Crystal & Space group & Theory & Bulk modulus B [GPa] \\
\hline
MgPo & P63mc & r2SCAN+rVV10 & 33 \\
KYHf3CN4 & P63mc & r2SCAN meta-GGA & 157 \\
monoclinic Be₅Si₂N₆ & No. 15 & r2SCAN meta-GGA & 226 \\
trigonal Co₂Al₄O₉ & No. 147 & r2SCAN meta-GGA & 264 \\
monoclinic Bi₂CoPdO₅ & No. 10 & r2SCAN+U & 79 \\
orthorhombic MnPt₃O₆ & No. 65 & r2SCAN+U & 217 \\
BaCu2O4 & Fmmm & r2SCAN+U & 67 \\
trigonal GeTe₂ (germanium ditelluride) & No. 164 & GGA-PBEsol & 60 \\
orthorhombic TaRe₂B & No. 62 & r2SCAN meta-GGA & 341 \\
VW6O12 & R-3 & r2SCAN meta-GGA & 127 \\
Ru7IrO16 & Immm & r2SCAN meta-GGA & 264 \\
monoclinic CuAgP₄ & No. 14 & GGA-PBEsol & 90 \\
hexagonal CaWN₂ & No. 194 & r2SCAN meta-GGA & 250 \\
orthorhombic K₂GaAlO₄ & No. 61 & r2SCAN meta-GGA & 66 \\
hexagonal Sc₂WOs₃ & No. 194 & DFT-LDA & 251 \\
rhombohedral ordered InSe₀.₅S₀.₅ & No. 160 & r2SCAN+rVV10 & 30 \\
orthorhombic LiGa₆Si & No. 64 & r2SCAN+rVV10 & 61 \\
monoclinic Te₂Se & No. 5 & r2SCAN meta-GGA & 16 \\
ZrTi2O6 & P1 & r2SCAN+rVV10 & 150 \\
triclinic V₆Si₂O₁₃ & No. 2 & r2SCAN+U & 178 \\
ThCr2Si2-type TlCo₂S₂ & - & r2SCAN meta-GGA & 54 \\
MoRe4N3 & P63/mmc & r2SCAN meta-GGA & 410 \\
monoclinic HgBe₃I₈ & No. 9 & r2SCAN meta-GGA & 1 \\
orthorhombic Ba₃SiTe₅ & No. 62 & r2SCAN+rVV10 & 30 \\